Calculated properties

Q: What does ωB97M-V/SMD//B3LYP-D4 give for the transition state in the aqueous cleavage of the W-O bond of WO2(OH)-OWO2OH (a cluster model of WO3) by OH⁻ (2 further explicit waters, etchant at 1 mol/L, hydrolysis; at this point: W-O breaks)?
A: The WBI of the W–O bond to the leaving group is 0.07, the partial charge on the central W from IAO population analysis is 2.12 e and the leaving O atom charge (IAO) is -0.82 e.